Calculated properties

(0001) face of beta-Si₃N₄ carrying 6.0 OH sites and 6.0 NH sites per nm², band of the antisymmetric C-H stretch of CH3 bonded to Si (6 modes per cell) at the reacting site after the step O-H* + SiMe3(NMe2) → O-SiMe3* + HNMe2, 1.5 nm² surface cell | rev-vdW-DF2 (remark: such values missed their lab check in r2SCAN+rVV10; the product may have lower forms) | intensity-weighted band center in the harmonic approximation: 3006 1/cm
macedonite (lead titanium oxide), iridium substituting for lead (IrPb) | r²SCAN with HSE06 band edges | highest stable charge state: 3 e | q_min (lowest stable charge state): -1 e
GaN (P63mc), cleavage through a sheet of interstitial O in the (10-10) plane, wurtzite structure, 1.51 O per nm² or 1 per 4 primitive cells of the plane, neutral cell, cut between atomic planes 1.84 Å apart, with Ga and N outermost on both sides | PBEsol on rescaled r²SCAN geometries (remark: not checked against measurements) | segregation energy per O atom from the bulk to the relaxed fracture surface (negative for an embrittler): -2.09 eV | relative change in relaxed cleavage energy compared with the pristine crystal: -14.2 % | relaxed work of separation W_sep (both surfaces combined): 3.04 J/m^2
sphalerite-type ZnS(110) with one H₂S for each top-layer Zn, one third of them dissociated into SH and H, C atom (in C2H5Zn; bonded to 3 H and C) of the adsorbed product of the step S-H* + ZnEt2 → S-ZnEt* + C2H6, 0.82 nm⁻² coverage | PBEsol ΔSCF on r²SCAN+rVV10 geometries (remark: its lab check passed, but had no case like this; the surface is metastable, as it has a lower form; the product may have lower forms) | C 1s BE (vs. E_vac of the adsorbate-free surface, one-point calibration to experiment): 288.82 eV
amorphous Ga2O3, O atom (bonded to 3 Ga at 1.83 to 1.87 Å), defect-free, quenched sample 5 | r2SCAN meta-GGA (remark: such values missed their lab check; a learned potential made the glass) | ¹⁷O quadrupole coupling constant (C_Q): 6.39 MHz | EFG asymmetry parameter η: 0.51
reaction ScI3* + Si* → ScI2* + SiI* on Sc/Si-terminated ScSi(010) (axes c < a < b) | RPBE//rev-vdW-DF2 (remark: no saddle, and the path may rise further) | activation energy along the proposed path, from separately adsorbed reactants: 1.82 eV
the gas-phase protolysis Si(OCH3)4 + N2H4 → Si(NHNH2)(OCH3)3 + CH3OH | transition-state theory with Eckart tunneling on PBE0-D3(BJ)//ωB97X-D3(BJ) (remark: the same calculation in ωB97M-V missed its lab check on rates) | common logarithm of the high-pressure limiting rate coefficient in cm³ molecule⁻¹ s⁻¹ at 100 °C: -29.1 | common logarithm of the high-pressure limiting rate coefficient in cm³ molecule⁻¹ s⁻¹ at 200 °C: -26.1 | common logarithm of the high-pressure limiting rate coefficient in cm³ molecule⁻¹ s⁻¹ at 300 °C: -24.1 | common logarithm of the high-pressure limiting rate coefficient in cm³ molecule⁻¹ s⁻¹ at 400 °C: -22.6
amorphous In-Ga oxide (In:Ga = 1:5), Ga atom (neighbours O at 1.81, 1.83, 1.83 and 1.88 Å; nearest metal Ga at 2.99 Å; 2.67 Å from the defect) at interstitial H (charge +1; as a hydroxyl; nearest metals Ga at 2.4 Å, Ga at 2.5 Å, Ga at 2.7 Å, Ga at 2.7 Å and In at 3.5 Å) | LAK on r²SCAN geometries (remark: such values missed their lab check; a learned potential made the glass; includes a lasting rearrangement of the glass) | NQCC C_Q for Ga-71: 10.7 MHz | EFG asymmetry parameter η: 0.85
F on O's site in a stack of monoclinic HfO₂(010) between TiN(001) electrodes with 3.7 more O per nm², in monoclinic HfO₂, 7.4 Å from the outermost electrode layer at interface 1, site with 3 Hf nearest neighbours, areal density 9.4×10¹³ cm⁻² | HSE06 hybrid DFT (remark: one site in one model; the charge is unsure) | charge state at the electrode Fermi level: 1 e
gaseous ZrCl3(NC4H8), name: trichloro(pyrrolidino)zirconium | G0W0@ωB97X-D3(BJ)//ωB97X-D3(BJ) (remark: not checked against measurements) | electron binding energy of occupied level 7, numbered downward from the highest with degenerate levels taken together: 12.3 eV | electron binding energy of occupied level 8, numbered downward from the highest with degenerate levels taken together: 12.4 eV | electron binding energy of occupied level 9, numbered downward from the highest with degenerate levels taken together: 12.7 eV | electron binding energy of occupied level 10, numbered downward from the highest with degenerate levels taken together: 12.9 eV | electron binding energy of occupied level 11, numbered downward from the highest with degenerate levels taken together: 13.2 eV | electron binding energy of occupied level 12, numbered downward from the highest with degenerate levels taken together: 14.0 eV
clean Ir(111), band of the C-H stretch of CH3 bonded to N (the higher in wavenumber of 2 such; 2 modes per cell) at the reacting site before the step SiMe3* → SiMe2* + Me* (earlier: SiMe3(NMe2) dissociates at its bond to NMe2), 1.0 nm² surface cell | rev-vdW-DF2 (remark: such values missed their lab check in r2SCAN+rVV10) | intensity-weighted band center in the harmonic approximation: 2930 1/cm
a Si dangling bond (backed by three O) near the interface of SiO2 on Si0.5Ge0.5(001) strained to Si, 3.6 Å into the amorphous SiO2 from interface 2, total charge 0, reaction: Si-H + HF → Si-F + H2 | RPBE (remark: one path at one site in one model; not checked against measurements) | energy of the transition state with respect to a lone neutral passivated site and a free HF molecule: 1.61 eV | final-state energy E_FS measured from the neutral passivated site and gas-phase HF at infinite separation: -1.05 eV | reaction energy for infinitely separated reactants and products: -1.20 eV
a-In–Ga–Zn–O with cation ratio In:Ga:Zn = 1:1:2, Zn atom (bonded to 5 O; to 4 O without the defect; 3.75 Å from the defect) at an O vacancy holding two H (charge 0; as two H on metals; the missing O was bonded to 1 Ga and 2 Zn; nearest metals Ga at 1.9 Å, Zn at 1.9 Å, Zn at 2.1 Å, Zn at 3.1 Å and Ga at 3.3 Å) | r2SCAN meta-GGA (remark: such values missed their lab check; a learned potential made the glass) | ⁶⁷Zn NMR quadrupolar coupling parameter C_Q: 13.1 MHz | EFG asymmetry parameter η: 0.25
an intermediate of the gas-phase protolysis Ru(Me-amd)2(CO)2 + HCl → Ru(Me-amd)Cl(CO)2 + HMe-amd, singlet, whose only reacting bonds are the old Ru-N and the new H-N; HMe-amd: N,N'-dimethylacetamidine, Me-amd: N,N'-dimethylacetamidinate | PW6B95-D3(BJ)//ωB97X-D3(BJ) (remark: not checked against measurements) | enthalpy minus the summed enthalpies of the isolated reactants, all at 298 K: -32.7 kJ mol⁻¹
4H-SiC (P63mc) with In on 0.781% of the Si sites (3.8×10²⁰ cm⁻³), periodic array of neutral dopants, site beside 4 C (hexagonal), at the undoped r2SCAN lattice, site symmetry 3m, no spin-orbit coupling | LAK on r²SCAN geometries (remark: not checked against measurements; another form is close in energy, and other methods may prefer it; its carriers are neither clearly free nor bound) | doping-induced conduction band edge shift (aligned at the host cores): 0.021 eV | CBM spectral weight: 99 % | projection of the CBM state onto In: 0.5 % | conduction band edge spin splitting (minority minus majority): 0.001 eV
amorphous ternary oxide containing gallium and zinc in a mole ratio of 1 to 5, O atom (bonded to 4 Zn; 3.22 Å from the defect) at an O vacancy holding one H (charge +1; as H on metal; the missing O was bonded to 1 Ga and 3 Zn; nearest metals Ga at 1.8 Å, Zn at 2.0 Å, Zn at 2.5 Å, Zn at 2.7 Å and Ga at 3.2 Å) | HSE06 on r²SCAN geometries (remark: such values missed their lab check; a learned potential made the glass) | ¹⁷O quadrupole coupling constant (C_Q): -2.63 MHz
α-Al₂O₃(0001) after hydroxylation, with 5.1 OH/nm² in terminal and 5.1 OH/nm² in bridging positions, surface Al atom (bonded to 4 O, and to O of the adsorbate; 1.6 Å below the adsorbate-free surface's top heavy atom) beside intact adsorbed acetic acid, 0.73 nm⁻² coverage | HSE06 ΔSCF on r²SCAN+rVV10 geometries (remark: a bond of the surface opens) | ΔBE(Al 2p3/2) vs. the substrate peak: 0.76 eV
cyclo[C(CH₃)(SiCl₃)CHCHCHCH]* on Si-terminated HfSi(210) (b < c < a setting) | r²SCAN+rVV10//rev-vdW-DF2 (remark: the same calculation in rev-vdW-DF2 missed its lab check on binding energies) | harmonic ΔG_ads at 200 °C, 10 Pa: 0.17 eV | harmonic ΔG_ads at 300 °C, 10 Pa: 0.48 eV | harmonic ΔG_ads at 400 °C, 10 Pa: 0.78 eV
Ta₄N₅ (I4/m), tungsten substituting for tantalum (WTa), chemical-potential range limited by precipitation of the pure elements or by vacancies forming spontaneously, without other compounds as competing phases | PBEsol on r²SCAN geometries (remark: not checked against measurements) | dissolution energy of W from bulk W (Ta-rich): 2.11 eV | dissolution energy of W from bulk W (N-rich): -0.73 eV
bare monoclinic HfO2(-111), etch step *HfF + HF(g) → *HfF-F + H (on 1 O), where F is shared with Hf (HF splitting its H-F bond; once the site has reacted with 1 HF), 1.31 nm² cell | HSE06-D3(BJ)//r²SCAN+rVV10 (remark: not checked against measurements; a higher saddle may lie on the way; the saddle covers only a later part of the step; the saddle covers only part of the step) | reverse barrier: 0.01 eV
reaction Ni(CH2CHCH2)(Cp)* → Ni(CH2CHCH)(Cp)* + H* on Ni/Si-terminated NiSi(111) precovered with 2.6 N(CH3)2 per nm², supercell area of 1.16 nm² | rev-vdW-DF2 (remark: this method missed its lab check on clean surfaces' barriers; the layer rearranges into a higher form than its reference, and a lower one may exist; the barrier may be too low, as DFT didn't follow the whole path; any barrier to entering the layer is left out) | transition-state energy referenced to the vapour-phase reactant: -0.06 eV
amorphous InGaZnO₄ with a surface OH density of 6.9 nm⁻², band of the antisymmetric C-H stretch of CH3 bonded to C (mixed with the antisymmetric C-H stretch of CH2 bonded to C and Zn; 3 modes per cell) at the reacting site after the step O-H* + ZnEt2 → O-ZnEt* + C2H6, 1.2 nm² surface cell | rev-vdW-DF2 (remark: such values missed their lab check in r2SCAN+rVV10; one small patch, and a learned potential made the glass; the product may have lower forms) | intensity-weighted band center in the harmonic approximation: 2984 1/cm
cyclo[CH₂CH₂CH₂CHCH]* → cyclo[CH₂CH₂CHCHCH]* + H* step on C54-TiSi₂(131) (Si/Ti termination, axes a < b < c) | RPBE//rev-vdW-DF2 | forward activation barrier from the adsorbed reactant: 0.72 eV | transition-state energy referenced to the vapour-phase reactant: 0.53 eV
rock-salt magnesia, lead substituting for magnesium (PbMg), spin state with total moment 0 μB for defect charge +2 and 1 μB for defect charge +1 | DD-r²SCAN (remark: such values missed their lab check) | Franck–Condon relaxation energy in charge state +2 after a vertical transition from charge state +1: 1.53 eV | Huang–Rhys factor in charge state +2, starting from the geometry of charge state +1: 18 | effective harmonic phonon energy of the q = +2 potential energy curve in the +2/+1 configuration coordinate diagram: 82 meV | Franck–Condon relaxation energy in charge state +1 after a vertical transition from charge state +2: 1.64 eV | Huang–Rhys factor in charge state +1, starting from the geometry of charge state +2: 20 | effective harmonic phonon energy of the q = +1 potential energy curve in the +2/+1 configuration coordinate diagram: 82 meV